{"compound": "MeOH adsorbed on Mo(110), with half a layer of O in threefold hollows (2×1)", "system": "molecular adsorption, coverage 0.89 nm⁻²", "method": "r2SCAN+rVV10", "net QTAIM charge of the adsorbate [e]": 0.06, "work function change upon adsorption [eV]": -0.90}
{"compound": "silanol-terminated SiO₂ (α-cristobalite, (101) face) with 4.9 single ≡Si–OH sites per nm²", "system": "Hf atom (in C8H14HfNO; bonded to O, N and 5 C, and to O of the surface) of the adsorbed product of the step O-Hf(C5H5)(NMe2)2* + MeOH → O-Hf(C5H5)(NMe2)(OMe)* + HNMe2 (earlier: HfCp(NMe2)3 binds at O-H and loses NMe2 as HNMe2), areal coverage of 0.61 per square nanometer", "method": "r2SCAN on r2SCAN+rVV10 geometries", "remark": "the product may have lower forms", "ground-state partial charge on Hf from Bader analysis [e]": 2.40, "Bader charge on core-ionised Hf, counting the hole's positive charge [e]": 2.43, "Bader electrons gained by the adsorbate upon core-hole creation (overestimates the charge transfer)": 0.19}
{"compound": "Si", "system": "Ag_Si center", "method": "r²SCAN", "remark": "the spin is unsure", "number of singly occupied orbitals in the +1 charge state": 0.0, "number of singly occupied orbitals in the 0 charge state": 1, "Ag site-projected magnetic moment inside the PAW augmentation sphere, defect charge 0 [μ_B]": 0.12}
{"compound": "gas-phase reaction VI4 → VI3 + I", "method": "a collision-limit estimate on ωB97M(2)//PBE0-D3(BJ)", "remark": "not checked against measurements", "upper bound on log10(k∞/s⁻¹) at 200 °C": -7.8, "upper bound on log10(k∞/s⁻¹) at 300 °C": -3.3, "upper bound on log10(k∞/s⁻¹) at 400 °C": -0.2}
{"compound": "CH₄(ads) on IrAl(110) with Al/Ir termination", "method": "rev-vdW-DF2", "remark": "this method missed its lab check on binding energies", "Gibbs free energy change on adsorption (harmonic) at 200 °C and 10 Pa [eV]": 0.69, "Gibbs free energy change on adsorption (harmonic) at 300 °C and 10 Pa [eV]": 0.84, "Gibbs free energy change on adsorption (harmonic) at 400 °C and 10 Pa [eV]": 0.99}
{"compound": "gas-phase dissociative electron attachment e⁻ + TiCpBr2 → TiBr2⁻ + Cp", "method": "ωB97M-V//ωB97X-D3(BJ)", "remark": "not checked against measurements; a ground state's spin is unsure", "0 K thermochemical threshold energy [eV]": 2.50}
{"compound": "Fe(110) substrate with a pseudomorphic Co coating", "method": "r2SCAN+rVV10", "lower principal misfit strain (positive if stretched) (against its own hcp (0001)) [%]": -5.4, "higher principal misfit strain (positive if stretched) (against its own hcp (0001)) [%]": 15.9, "biaxial strain ε vs. bcc (110) at equal volume per atom (tensile > 0) [%]": 3.4}
{"compound": "aqueous species Ga(CH₃N₅)₂(OH)₂(H₂O)₂⁺", "system": "octahedral, singlet, ligand bound by 2 ring N, protonated at ring N ×2; ligand, in any protonation state: 5-aminotetrazolate", "method": "ωB97M-V/SMD//B3LYP-D4 with no outer waters", "IAO-derived charge on the gallium atom [e]": 1.23, "mean intrinsic atomic orbital charge per 5-aminotetrazolate ligand [e]": 0.24, "mean q_IAO per OH ligand [e]": -0.55, "mean q_IAO per H₂O ligand [e]": 0.19, "most positive IAO partial charge among the hydrogen atoms [e]": 0.435}